## HfTa2W2C5 [P6_3/mmc]
r2SCAN meta-GGA results
enthalpy of formation: -0.43 eV/atom

## ferrous pyrophosphate [C2/m]
r2SCAN+U results
magnetic moment: 0.00 Bohr magnetons per atom

## Lu3Co2In4 [P-6]
r2SCAN meta-GGA results
magnetic moment: 0.00 Bohr magnetons per atom

## Na2Hg3S4 [P-1]
r2SCAN+rVV10 results
enthalpy of formation: -0.57 eV/atom

## lithium aluminate [Pna2_1]
r2SCAN meta-GGA results
shear elastic modulus: 63 GPa
modulus of elasticity: 156 GPa

## LiSnN [P63mc]
vdW-DF-cx results
enthalpy of formation: -0.26 eV/atom

## NiMnO2 [R-3m]
r2SCAN+U results
volumetric mass density: 6.06 g/cm³
E_compound − E_competing phases: 11 meV atom⁻¹

## cobaltkieserite (CoSO4·H2O)
a test of r2SCAN's magnetic order (no splitting calculated) results
HSE06 mean altermagnetic band splitting: 0.000 eV